Calculated properties

1. gas-phase reaction TiF3 → TiF2 + F: ωB97M-V//PBE0-D3(BJ) molar reaction enthalpy at 298 K 609.6 kJ mol⁻¹
2. the gas-phase dissociative ionization e⁻ + ReO2H → Re(O)H + O⁺ + 2 e⁻: PBE0-D3(BJ)//ωB97X-D3(BJ) (remark: not checked against measurements; a ground state's spin is unsure) thermochemical threshold Eth(0 K) 20.56 eV
3. Al2O3 (amorphous), reaction Al-O + H2S → Al-SH + H-O of one molecule with one Al-O bond, one site selected for a low-lying transition state and product, d(Al–O) = 1.88 Å, ∠Al–O–Al = 94° and 131° involving this bond, attacked Al with 5 O neighbors, leaving O with 3 Al: transition-state theory on r2SCAN+rVV10 (remark: not checked against measurements; a learned potential made the glass; other bonds change too; the search is unsure in glasses with a metal; the attacked bond doesn't fully break; a higher saddle may lie on the way; no tunnelling or back reaction) base-10 logarithm of the unimolecular rate constant in s⁻¹ for reaction of the pre-reactive complex at 400 °C 11.2, log10(r/s⁻¹) for the per-bond rate r at 400 °C and an equilibrium gas pressure of 1 bar -1.8, base-10 logarithm of the unimolecular rate constant in s⁻¹ for reaction of the pre-reactive complex at 900 °C 12.0, log10(r/s⁻¹) for the per-bond rate r at 900 °C and an equilibrium gas pressure of 1 bar 1.0
4. a-InGaZnO4, O atom (neighbours Ga at 1.89 Å (which has 4 O), Ga at 1.90 Å (4 O), In at 2.28 Å (6 O)), pristine structure from quench run 5, 1 eV line broadening, absolute energy scale set by the measured peak of ZnO: r2SCAN with a full core hole (remark: such values missed their lab check; a learned potential made the glass) O K-edge absorption onset at a cross section of 0.25 Mb 532.40 eV, center of mass of the O K-edge XAS spectrum between 528 and 548 eV 538.41 eV, position of the 1st of 3 absorption peaks at the O K edge 534.6 eV, absorption peak position E_peak at the O K edge (peak 2 of 3) 538.3 eV, hν at O K-edge XAS peak 3 of 3 545.8 eV
5. a-InGaZnO (In:Ga:Zn = 1:2:1), O atom (bonded to 2 In and 1 Ga; 3.62 Å from the defect) at an O vacancy holding one H (charge +1; as H on metal; the missing O was bonded to 2 In and 1 Ga; nearest metals In at 2.0 Å, In at 2.1 Å, Ga at 3.0 Å, In at 3.3 Å and Zn at 3.3 Å): DFT (r2SCAN) (remark: such values missed their lab check; a learned potential made the glass) ¹⁷O QCC (C_Q) 4.87 MHz, EFG tensor asymmetry 0.25
6. the reaction CNH* → NH* + C* on Al-terminated γ-TiAl(110): rev-vdW-DF2 (remark: this method missed its lab check) energy barrier for the surface reaction from the adsorbed initial state 0.66 eV
7. a-InGaZnO (In:Ga:Zn = 1:3:6), O atom (neighbours Ga at 1.79 Å (which has 4 O), Ga at 1.82 Å (4 O), Zn at 2.34 Å (5 O)), pristine structure from quench run 2, 1 eV line broadening, absolute energy scale set by the measured peak of ZnO: r2SCAN with half a core hole (remark: such values missed their lab check; a learned potential made the glass) O K-edge absorption onset at a cross section of 0.25 Mb 532.20 eV, center of mass of the O K-edge XAS spectrum between 528 and 548 eV 539.01 eV, position of the 1st of 3 absorption peaks at the O K edge 536.7 eV, absorption peak position E_peak at the O K edge (peak 2 of 3) 540.1 eV, hν at O K-edge XAS peak 3 of 3 545.1 eV
8. gas-phase ligand exchange between WOCl4 and Si2H6 to form WH(O)Cl3 and SiH3SiH2Cl: PW6B95-D3(BJ)//ωB97X-D3(BJ) (remark: not checked against measurements) ΔH of reaction at 298 K -5.1 kJ mol⁻¹
9. single Ru atom on freestanding h-BN monolayer with a 21.8° tilt grain boundary of pentagon-heptagon (5-7) pairs containing B-B bonds: rev-vdW-DF2 on r2SCAN+rVV10 geometries (remark: the same calculation in r2SCAN+rVV10 missed its lab check) E_sheet + E_free atom − E_sheet+atom at the most stable site 2.23 eV, energy at the penetration transition state, referenced to the free atom -0.07 eV, ΔE at the most stable site, relative to an adatom on the defect-free sheet -1.08 eV, energy at the through-sheet saddle point with respect to an adatom on the defect-free sheet 1.08 eV
10. adsorbate-free Mo(110), N atom (bonded to 2 C and Hf, and to Mo of the surface; one of 3 alike) of intact adsorbed HfCp(NMe2)3, coverage 0.89 × 10¹⁴ cm⁻²: r2SCAN ΔSCF on r2SCAN+rVV10 geometries (remark: not checked against measurements) shift in nitrogen 1s binding energy from that of nitrogen bonded to 2 C and Hf in cyclopentadienyltris(dimethylamido)hafnium vapour, on adding the work function of the surface without the adsorbate 0.57 eV, initial-state part of the N 1s shift (relative to N bonded to 2 C and Hf in gaseous HfCp(NMe2)3, after adding the adsorbate-free surface's work function) 2.72 eV, final-state (screening) part of the N 1s shift (relative to N bonded to 2 C and Hf in gaseous HfCp(NMe2)3, after adding the adsorbate-free surface's work function) -2.15 eV
11. the reaction Si2H6* → SiH3SiH2* + H* on Si-terminated CoSi2(111) precovered with 6.3 CH2CHCH2 per nm², 1.12 nm² cell: harmonic transition-state theory on r2SCAN+rVV10//rev-vdW-DF2 (remark: the same calculation in rev-vdW-DF2 missed its lab check on clean surfaces' barriers; the surface itself rearranges; the search may have missed a lower arrangement of the layer; the barrier may be too low, as DFT didn't follow the whole path; a lower path may have been missed) log10 kf(200 °C) in s⁻¹ -12.8, log10 kf(300 °C) in s⁻¹ -8.6, log10 kf(400 °C) in s⁻¹ -5.7, decadic logarithm of the reactive sticking coefficient at 300 °C in the absence of blocking by the layer -20.7
12. reaction Ru(acac)2(CO)2* + O* → Ru(acac)2(CO)* + CO2* on Ru(10-15), acac: acetylacetonate: r2SCAN+rVV10//rev-vdW-DF2 (remark: the same calculation in rev-vdW-DF2 missed its lab check; only an estimate, as no saddle converged) activation barrier from reactants adsorbed at infinite separation 1.76 eV
13. gaseous BCl(OH)2, name: chlorodihydroxyborane: B2GP-PLYP-D3(BJ)//ωB97X-D3(BJ) (remark: not checked against measurements) vertical ionization potential 12.07 eV, adiabatic ionisation energy 11.36 eV
14. methylated a-SiO2 (SiOCH model) with 2.8 Si-CH3 and 1.4 OH per nm², reaction O-H* + Ru(C6H6)(chd) → O-Ru(C6H6)(chd·H)* (Ru(C6H6)(chd) = (benzene)(1,3-cyclohexadiene)ruthenium), cell footprint 1.45 nm², gas pressure set to 10 Pa: transition-state theory on ωB97M-V//r2SCAN+rVV10 (remark: r2SCAN+rVV10 missed its lab check on sticking probabilities; a lower path may exist; one patch of a glass that a learned potential made; the product can fall back, so it assumes a further step that takes 1 s; the slab may have a lower form) log10(net TOF / s⁻¹) at 150 °C, without competing reactions -7.6, log10(net TOF / s⁻¹) at 250 °C, without competing reactions -9.1, log10(net TOF / s⁻¹) at 350 °C, without competing reactions -10.2, log10(net TOF / s⁻¹) at 450 °C, without competing reactions -10.9
15. 4H-SiC, lithium atom occupying a silicon lattice site (LiSi), 4H polytype, quasicubic silicon site, -3 charge state, defect density 1 × 10²⁰ cm⁻³, without phonon-electron scattering, orientational average: PBEsol (partly with r2SCAN force constants) + T-matrix and Boltzmann transport (remark: the same calculation in r2SCAN missed its lab check on dopants that give free carriers; the defect's scattering is probably a little low) lattice thermal conductivity at 300 K with a boundary scattering length of 20 nm 26.2 W m-1 K-1, lattice thermal conductivity at 300 K with a boundary scattering length of 100 nm 61.8 W m-1 K-1, lattice thermal conductivity at 300 K with a boundary scattering length of 1000 nm 135 W m-1 K-1
16. zincblende SiGe, complex of the hydrogen interstitial and the oxygen interstitial (H_i–O_i), an ordered alloy, charge -1, Cs symmetry, atom: the defect's H, with 1 Si as neighbours: DFT (r2SCAN) largest wavenumber from the one-atom partial Hessian (rest of the lattice frozen) 1498 cm-1, ν̃_E (intermediate-stiffness axis, all other atoms fixed) 908 cm-1, lowest vibrational wavenumber from the single-atom partial Hessian (all other atoms frozen) 777 cm-1
17. β-Si3N4(0001) with 6.0 OH and 6.0 NH per nm², reaction C3H9Si* + H2O → C3H10OSi + H* at a full inhibitor layer of (dimethylamino)trimethylsilane (bound by SiMe3(NMe2) + H* → SiC3H9* + C2H7N; 2.0 per nm²), 1.50 nm² cell, gas at 10 Pa: transition-state theory on optB88-vdW//r2SCAN+rVV10 (remark: r2SCAN+rVV10 missed its lab check on layers' densities and losses; the slab has a lower form) Arrhenius activation energy for reaction from the adsorbed state (250 °C) 1.44 eV, log10 of the rate constant from the adsorbed state in s⁻¹ at 250 °C -2.1, log10 of the backward rate constant (s⁻¹) at 250 °C -1.3, Arrhenius activation energy for product desorption into the gas phase at 250 °C 0.89 eV, log10 k in s⁻¹ for the product desorption step at 250 °C 8.7, log10 of the reactive uptake coefficient at 250 °C -15.3
18. bare silicon (001) surface with a 2×1 reconstruction, band of the torsion of SiH2 bonded to Si (mixed with the motion of the slab's own bonds; the lower in wavenumber of 2 such; one mode per cell) at the reacting site after the step Si2H6(g) → Si2H5* + H* (at the two atoms of one dimer (bare Si and bare Ge)), slab model with a cell area of 2.4 nm²: r2SCAN+rVV10 (remark: the product may have lower forms; less sure, as it couples to atoms that were held) band position (harmonic approximation) 322 cm-1, harmonic vibrational frequency upon H-to-D isotopic substitution 245 cm-1
19. the aqueous conversion of [Zn(HO2)(OH)(H2O)3] (distorted trigonal bipyramidal, singlet, ligand bound by 1 O, protonated at O) to [Zn(H2O2)(OH)2(H2O)] (tetrahedral, singlet, ligand bound by 1 OH, protonated at O and coordinated O), balanced by liquid water; ligand, in any protonation state: peroxide: r2SCAN-D4/SMD//B3LYP-D4 with no outer waters (remark: not checked against measurements) standard Gibbs energy change (ΔG°, 25 °C) 5.8 kJ mol⁻¹
20. a single Ir adatom at an A step (with a square microfacet), with Co in every second site of its edge, of Ir(111): DFT (PBEsol) (remark: the same calculation in r2SCAN+rVV10 missed its lab check on metal adatoms; the adatom is metastable, as it's lower once it enters or rearranges the surface; the added element's arrangement is assumed) adatom binding energy at the foot of the step, relative to the free atom (negative if bound) -7.719 eV
21. bare InAs(110) facet, reaction Hf(NMe2)4 → Hf(NMe2)3* + NMe2* (dissociative adsorption), 1.57 nm² simulation cell: ωB97M-V//r2SCAN+rVV10 (remark: not checked against measurements) adsorption energy before reaction (negative if bound) -2.11 eV, best-site reaction energy, separated reactants to product (best of the sites found) -1.13 eV
22. gaseous Ta(NtBu)(OH)3, name: (tert-butylimido)trihydroxotantalum: ωB97M-V without VV10//ωB97X-D3(BJ) permanent dipole moment (PDM) 2.47 D
23. HCl adsorbed on a free monolayer of MoS2, with one top S in 16 missing, coverage 0.72 per nm², intact: ωB97M-V//r2SCAN+rVV10 (remark: not checked against measurements) energy of adsorption, negative when adsorption is favorable -0.29 eV
24. wurtzite GaN (P63mc), vacant gallium site (VGa), charge -1, spin 1, about Cs symmetry, nucleus: Ga with 4 N at 1.86 to 1.99 Å, 3.32 Å from the atom with the most spin, mean of 2 alike: hybrid DFT (HSE06) (remark: the isotropic part lacks core polarization) ⁶⁹Ga isotropic hyperfine coupling -5.29 MHz, b(⁶⁹Ga) (axial hf term, A∥ = a + 2b) -0.17 MHz